crystal  space group  system  functional  remark  result  experiment
theta-TaN  -  (11-20)-oriented surface, 7.4 Å film  WC  -  WF 4.18 eV  TaN (phase not stated): work function 4.3 eV (film, approximate, gate metal)
TiNbRu2  Fm-3m  -  DFT (LDA)  doubtful  D(E) averaged from about 0.2 eV below to about 0.2 eV above EF 0.863 states/eV per atom  -
MnP-type NiSi  Pnma  Au substituting for Ni, 12.5% Au  rev-vdW-DF2  -  D(E) averaged from about 0.4 eV below to about 0.4 eV above EF 0.327 states/eV per atom  -
TaW2N3  P-62c  -  SevenNet-0 (machine-learned potential)  -  enthalpy of formation -0.43 eV/atom  -
TiNiGe  Pnma  (100) surface, 12.4 Å film  MS2  -  WF 2.91 eV  -
Ti4C3  R-3m, rhombohedral  Cd_Ti (site 2 of 2), 1 in 16  DFT-PBE  -  D(E) averaged from about 0.4 eV below to about 0.4 eV above EF 0.579 states/eV per atom  -
TiZrHfN3  P3m1, trigonal  W_Ti, 1 in 4  TPSS  -  D(E) averaged from about 0.4 eV below to about 0.4 eV above EF 0.350 states/eV per atom  -
ordered LiTa0.5Nb0.5O3  C2, monoclinic  -  DFT-PBE  -  average volume per atom 12.5 Å3/atom  -
MoTaN2  P-3m1, trigonal  neutral N_i, 36-atom cell, from the pure elements  SevenNet-0 (machine-learned potential)  -  ΔEf 1.22 eV  -
Ga2AlSb3  P3m1  neutral Al-on-Sb antisite (next to 4 Ga), 24-atom cell, from the pure elements  PET-OMat-S (machine-learned potential)  -  ΔEf 1.32 eV  -
Nb2ZrCN2  Immm, orthorhombic  -  DFT (r2SCAN)  -  average volume per atom 11.4 Å3/atom  -
Si3N4  -  (0001)-oriented film, about 7 Å thick, with P for the outermost N  HSE06@PBE  -  E_vac − E_CBM 3.90 eV  -